Calculated properties

the gas-phase ion-pair formation e⁻ + CBrI2 → CI2⁺ + Br⁻ + e⁻ by B2GP-PLYP-D3(BJ)//ωB97X-D3(BJ) (remark: not checked against measurements) -> minimum energy thermochemically required for the reaction at 0 K 7.28 eV
gas-phase dissociative electron attachment e⁻ + SnH(vinyl) → Sn(vinyl) + H⁻ by r²SCAN-D4//ωB97X-D3(BJ) (remark: not checked against measurements) -> minimum energy thermochemically required for the reaction at 0 K 1.87 eV
gas-phase dissociative electron attachment e⁻ + SnCl(NMe2) → Sn(NMe2) + Cl⁻ by r²SCAN-D4//ωB97X-D3(BJ) (remark: not checked against measurements) -> minimum energy thermochemically required for the reaction at 0 K 0.58 eV
gas-phase electron-impact dissociative ionization e + WSF₃ → WF₃⁺ + S + 2e by PBE0-D3(BJ)//ωB97X-D3(BJ) (remark: not checked against measurements; a ground state's spin is unsure) -> minimum energy thermochemically required for the reaction at 0 K 13.43 eV
dissociative attachment of a free electron to SiH₂FBr (gas phase, products SiHFBr⁻ and H) by B2GP-PLYP-D3(BJ)//ωB97X-D3(BJ) (remark: not checked against measurements) -> minimum energy thermochemically required for the reaction at 0 K 1.74 eV
gas-phase ion-pair formation e⁻ + IrCp(C2H4)(CO) → IrCp(C2H4)⁻ + CO⁺ + e⁻ by r²SCAN-D4//ωB97X-D3(BJ) (remark: not checked against measurements) -> minimum energy thermochemically required for the reaction at 0 K 15.85 eV
the gas-phase dissociative electron attachment e⁻ + RuOF4 → RuF4 + O⁻ by PBE0-D3(BJ)//ωB97X-D3(BJ) (remark: not checked against measurements) -> minimum energy thermochemically required for the reaction at 0 K 1.82 eV
gas-phase negative ion formation via e⁻ + CoHCl₂ → CoCl₂ + H⁻ by B2GP-PLYP-D3(BJ)//ωB97X-D3(BJ) (remark: not checked against measurements; spin-contaminated) -> minimum energy thermochemically required for the reaction at 0 K 0.32 eV
gas-phase negative ion formation via e⁻ + HfHCl₂ → HfCl₂ + H⁻ by CCSD(T)//ωB97X-D3(BJ) (remark: not checked against measurements; spin-contaminated) -> minimum energy thermochemically required for the reaction at 0 K 2.24 eV
the gas-phase dissociative ionization e⁻ + TiCp(NH2)3 → TiCp(NH2)2 + NH2⁺ + 2 e⁻ by ωB97M-V//ωB97X-D3(BJ) (remark: not checked against measurements) -> minimum energy thermochemically required for the reaction at 0 K 14.11 eV
the gas-phase dissociative electron attachment e⁻ + Hacac → CH3C(CH)OH⁻ + CH3CO, parent molecule: acetylacetone (enol) by ωB97M-V//ωB97X-D3(BJ) (remark: not checked against measurements) -> minimum energy thermochemically required for the reaction at 0 K 3.53 eV
the gas-phase dissociative electron attachment e⁻ + GeH3(NH2) → GeH2(NH2) + H⁻ by B2GP-PLYP-D3(BJ)//ωB97X-D3(BJ) (remark: not checked against measurements) -> minimum energy thermochemically required for the reaction at 0 K 2.86 eV
the gas-phase dissociative ionization e⁻ + SnHCl3 → SnCl3⁺ + H + 2 e⁻ by r²SCAN-D4//ωB97X-D3(BJ) (remark: not checked against measurements) -> minimum energy thermochemically required for the reaction at 0 K 11.56 eV
dissociative attachment of a free electron to GeFBr₂ (gas phase, products GeFBr⁻ and Br) by r²SCAN-D4//ωB97X-D3(BJ) (remark: not checked against measurements) -> minimum energy thermochemically required for the reaction at 0 K 0.24 eV
electron-impact ion-pair formation from gas-phase SiH₂(PH₃) producing SiH₂⁻ and PH₃⁺ by PBE0-D3(BJ)//ωB97X-D3(BJ) (remark: not checked against measurements) -> minimum energy thermochemically required for the reaction at 0 K 9.70 eV
gas-phase electron-impact dissociative ionization RuI(CO)₂ + e⁻ → I⁺ + Ru(CO)₂ + 2e⁻ by B2GP-PLYP-D3(BJ)//ωB97X-D3(BJ) (remark: not checked against measurements; includes a large, rough spin-orbit shift) -> minimum energy thermochemically required for the reaction at 0 K 12.94 eV
gas-phase dissociative electron attachment e⁻ + SnCl3(NHMe) → SnCl2(NHMe)⁻ + Cl by PBE0-D3(BJ)//ωB97X-D3(BJ) (remark: not checked against measurements) -> minimum energy thermochemically required for the reaction at 0 K 0.25 eV
gas-phase dissociative electron attachment e⁻ + ReO(NMe2) → Re(NMe2) + O⁻ by B2GP-PLYP-D3(BJ)//ωB97X-D3(BJ) (remark: not checked against measurements) -> minimum energy thermochemically required for the reaction at 0 K 5.75 eV
gas-phase dissociative ionization e⁻ + Ir(CNMe) → Ir + CNMe⁺ + 2 e⁻, CNMe: methyl isocyanide by ωB97M-V//ωB97X-D3(BJ) (remark: not checked against measurements) -> minimum energy thermochemically required for the reaction at 0 K 13.95 eV
gas-phase dissociative ionization e⁻ + SiCpCl2 → SiCpCl + Cl⁺ + 2 e⁻ by ωB97M-V//ωB97X-D3(BJ) (remark: not checked against measurements) -> minimum energy thermochemically required for the reaction at 0 K 15.40 eV
dissociative attachment of a free electron to PH₂F (gas phase, products PHF⁻ and H) by r²SCAN-D4//ωB97X-D3(BJ) (remark: not checked against measurements) -> minimum energy thermochemically required for the reaction at 0 K 2.27 eV
Sn⁺ + SH + 2e⁻ product channel in the electron ionization of gas-phase Sn(SH) by PBE0-D3(BJ)//ωB97X-D3(BJ) (remark: not checked against measurements) -> minimum energy thermochemically required for the reaction at 0 K 10.17 eV
gas-phase dissociative ionization e⁻ + SiBr(OMe)3 → Si(OMe)3 + Br⁺ + 2 e⁻ by PBE0-D3(BJ)//ωB97X-D3(BJ) (remark: not checked against measurements) -> minimum energy thermochemically required for the reaction at 0 K 16.09 eV
the gas-phase ion-pair formation e⁻ + Ru(cod)(CO)3 → Ru(CO)3⁻ + cod⁺ + e⁻, cod: 1,5-cyclooctadiene by PBE0-D3(BJ)//ωB97X-D3(BJ) (remark: not checked against measurements) -> minimum energy thermochemically required for the reaction at 0 K 9.02 eV
gas-phase ion-pair formation e⁻ + Ga(allyl)Me → GaMe⁺ + allyl⁻ + e⁻ by CCSD(T)//ωB97X-D3(BJ) (remark: not checked against measurements) -> minimum energy thermochemically required for the reaction at 0 K 8.20 eV
electron attachment to an isolated HfCl₃(NCO) molecule with dissociation into neutral HfCl₃ and the NCO⁻ anion by r²SCAN-D4//ωB97X-D3(BJ) (remark: not checked against measurements) -> minimum energy thermochemically required for the reaction at 0 K 2.02 eV
gas-phase ion-pair formation e⁻ + 4-FC6H4NH2 → C6H6N⁺ (SMILES Nc1cc[c]cc1) + F⁻ + e⁻, parent molecule: 4-fluoroaniline by ωB97M-V//ωB97X-D3(BJ) (remark: not checked against measurements) -> minimum energy thermochemically required for the reaction at 0 K 9.71 eV
gas-phase dissociative electron attachment e⁻ + LaH(OMe)2 → La(OMe)2⁻ + H by PBE0-D3(BJ)//ωB97X-D3(BJ) (remark: not checked against measurements) -> minimum energy thermochemically required for the reaction at 0 K 2.08 eV
reaction Ru(CO)₂(NH₃)(g) + e⁻ → Ru(CO)₂⁻(g) + NH₃(g) by PBE0-D3(BJ)//ωB97X-D3(BJ) (remark: not checked against measurements) -> minimum energy thermochemically required for the reaction at 0 K 0.05 eV
I⁻ + ReI⁺ ion-pair channel of gas-phase ReI₂ under electron impact by ωB97M-V//ωB97X-D3(BJ) (remark: not checked against measurements) -> minimum energy thermochemically required for the reaction at 0 K 7.93 eV
gas-phase dissociative electron attachment e⁻ + Mg(NMe2)2 → Mg(NMe2) + NMe2⁻ by ωB97M-V//ωB97X-D3(BJ) (remark: not checked against measurements) -> minimum energy thermochemically required for the reaction at 0 K 2.44 eV
dissociative attachment of a free electron to SbBr₂ (gas phase, products SbBr⁻ and Br) by B2GP-PLYP-D3(BJ)//ωB97X-D3(BJ) (remark: not checked against measurements) -> minimum energy thermochemically required for the reaction at 0 K 1.13 eV